Computed values

Ba6Pt2N [P21/c] by DFT-r2SCAN -> DOS at the Fermi level (SOC included) 0.74 per eV per atom